Simulation summary

We ran HSE06 ΔSCF on r2SCAN+rVV10 geometries on a Cl atom (bonded to Hf; Cl-Hf 2.36 Å) of intact adsorbed HfCl4 on bare a-Al<sub>2</sub>O<sub>3</sub> (coverage 0.90 × 10¹⁴ cm⁻²) (remark: its lab check passed, but had no case like this; one small patch, and a learned potential made the glass; at best metastable, as a reacted form is lower) and found that its Cl 2p3/2 XPS peak position on a binding-energy scale zeroed at the adsorbate-free surface's vacuum level and calibrated with one measured line is 204.71 eV.
When a Cl atom (bonded to Si) of intact adsorbed SiCl2 on clean (0001) surface of ruthenium (coverage 0.99 × 10¹⁴ cm⁻²) is calculated with PBEsol ΔSCF on r2SCAN+rVV10 geometries (remark: its lab check passed, but had no case like this; at best metastable, as a reacted form is lower), the Cl 2p3/2 XPS peak position on a Fermi-referenced binding-energy scale calibrated with one measured line is 198.72 eV.
We ran r2SCAN ΔSCF on r2SCAN+rVV10 geometries on a Cl atom (in Cl3Hf; bonded to Hf; one of 3 alike) of the adsorbed product of the step O-H* + HfCl4 → O-HfCl3* + HCl on (111)-oriented silicon with its outermost atoms capped 1:1 by OH (coverage 0.87 × 10¹⁴ cm⁻²) (remark: its lab check passed, but had no case like this; an idealized termination; the product may have lower forms) and found that its Cl 2p3/2 XPS peak position on a binding-energy scale zeroed at the adsorbate-free surface's vacuum level and calibrated with one measured line is 202.98 eV.
When a Cl atom (bonded to Al, and to Mo of the surface) of intact adsorbed AlCl3 on clean (110) surface of molybdenum (coverage 0.89 × 10¹⁴ cm⁻²) is calculated with RPBE ΔSCF on r2SCAN+rVV10 geometries (remark: its lab check passed, but had no case like this; at best metastable, as a reacted form is lower), the Cl 2p3/2 XPS peak position on a Fermi-referenced binding-energy scale calibrated with one measured line is 198.93 eV.
When a Cl atom (bonded to B; one of 3 alike) of intact adsorbed BCl3 on silanol-terminated α-quartz SiO<sub>2</sub>(0001) slab (geminal SiOH: 9.7 nm⁻²) (coverage 0.70 × 10¹⁴ cm⁻²) is calculated with HSE06 ΔSCF on r2SCAN+rVV10 geometries (remark: its lab check passed, but had no case like this), the Cl 2p3/2 XPS peak position on a binding-energy scale zeroed at the adsorbate-free surface's vacuum level and calibrated with one measured line is 204.86 eV.
When a Cl atom (in Cl3Hf; bonded to Hf; one of 2 alike) of the adsorbed product of the step HfCl4 → HfCl3* + Cl* on clean (111) surface of iridium (coverage 0.98 × 10¹⁴ cm⁻²) is calculated with r2SCAN ΔSCF on r2SCAN+rVV10 geometries (remark: its lab check passed, but had no case like this; the product may have lower forms), the Cl 2p3/2 XPS peak position on a Fermi-referenced binding-energy scale calibrated with one measured line is 198.15 eV.
When a Cl atom (in ClOS; bonded to S; accepting an H bond from O) of reacted SOCl2 (split into ClO2S (with O from the slab, on Hf) and Cl (on Hf)) on amorphous HfO<sub>2</sub> with 6.7 OH groups/nm² (coverage 0.84 × 10¹⁴ cm⁻²) is calculated with HSE06 ΔSCF on r2SCAN+rVV10 geometries (remark: its lab check passed, but had no case like this; one small patch, and a learned potential made the glass; other products may be lower), the Cl 2p3/2 XPS peak position on a binding-energy scale zeroed at the adsorbate-free surface's vacuum level and calibrated with one measured line is 202.88 eV.
We ran PBEsol ΔSCF on r2SCAN+rVV10 geometries on a Cl atom (in Cl2HSi; bonded to Si, and to Zn of the surface) of reacted SiHCl3 (split into Cl2HSi (on O and Zn) and Cl (on Ga)) on bare a-InGaZnO<sub>4</sub> (coverage 0.86 × 10¹⁴ cm⁻²) (remark: its lab check passed, but had no case like this; one small patch, and a learned potential made the glass; other products may be lower) and found that its Cl 2p3/2 XPS peak position on a binding-energy scale zeroed at the adsorbate-free surface's vacuum level and calibrated with one measured line is 206.17 eV.